First-principles data

crystal; space group; system; method; remark; result
the aqueous cleavage of the Nb-O bond of NbO(OH)2-ONbO(OH)2 (a cluster model of Nb2O5) by acid hydrolysis with H3O⁺; -; 3 further explicit waters, etchant at 1 mol/L, hydrolysis; r²SCAN-D4/SMD//B3LYP-D4; "this method missed its lab check; the metal has fewer neighbors than in many solids, so may react far more easily than its film; the metal may hold too few waters; ωB97M-V's barriers on metals are below measured ones; forms with a further bridge, which can be much lower, were left out"; "maximum Gibbs energy rise from the reactants or any minimum to a later transition state at 25 °C 28.6 kJ mol⁻¹; per-bond log10 TST rate (rate in s⁻¹) for 1 M etchant at T = 25 °C 7.8"
InP; -; technetium substitutional on indium, in its lowest form at each charge; r2SCAN; -; "donor level (+1/0) above Ev 0.25 eV; d(ET − EV)/dp, +1/0 level -19 meV/GPa; pressure coefficient of EC − ε(+1/0) 105 meV/GPa"
CaSi2; R-3m; complex of an oxygen interstitial defect and a silicon monovacancy, vacancy on the 6c Si site whose nearest neighbor is Si at 2.38 Å; PBEsol + defect scattering theory; not checked against measurements; direction-averaged residual resistivity per atomic percent in the dilute limit 76.2 μΩ cm per at.%
bare Nb(110); -; reaction SiH2Cl2 → SiH2Cl* + Cl* (dissociative adsorption), 1.23 nm² cell; r²SCAN+rVV10; not checked against measurements; best-site reaction energy, separated reactants to product (best of the sites found) -3.97 eV
CO on clean InAs(110); -; coverage 0.64 per nm², intact; RPBE-D3//r²SCAN+rVV10; the same calculation in r2SCAN+rVV10 missed its lab check; adsorption energy (negative if bound) -0.22 eV
HfN; Fm-3m; migration of the phosphorus interstitial, at rest P takes a site of N and pushes that atom out, under 1 bar each of PH3 and H2, as if the solution stayed dilute and no compound formed; PBEsol + harmonic transition-state theory on rescaled r²SCAN geometries and vibrations; "not checked against measurements; the small cell strains the interstitial, raising its energy; the small cell strains the saddle, raising its energy"; "log10 P (permeability in atoms/m/s, T = 100 °C) -101.1; log10 P (permeability in atoms/m/s, T = 400 °C) -45.6; log10 P (permeability in atoms/m/s, T = 800 °C) -19.8"
bare monoclinic HfO2(-111); -; recoil ejection of O from the surface, kick along the outward normal to the O atom, which has 4 O-Hf bonds to the surface and lies 1.94 Å below the highest atom, 1.31 nm² cell at 0 K; r²SCAN+rVV10 on r²SCAN geometries; not checked against measurements; single-point removal energy of neutral O with no geometry optimization 9.70 eV
Ge(110) covered by 1 ML F (one per top Ge atom); -; "etch step (*Ge)GeF3 + H(g) → *Ge• + GeHF3(g) (H• breaking the last Ge-Ge back bond; once the site has reacted with 2 F2), 1.36 nm² cell"; transition-state theory on HSE06-D3(BJ)//r²SCAN+rVV10 with a ωB97M-V cluster correction; "r2SCAN+rVV10 missed its lab check on barriers; a barrierless path may exist; its electronic state is in doubt; semilocal DFT tends to lower or remove radicals' barriers"; "base-10 logarithm of the forward rate per unoccupied site in s⁻¹, from the gas at 1 Torr, 25 °C -7.5; base-10 logarithm of the forward rate per unoccupied site in s⁻¹, from the gas at 1 Torr, 250 °C -2.1; base-10 logarithm of the forward rate per unoccupied site in s⁻¹, from the gas at 1 Torr, 600 °C 0.8"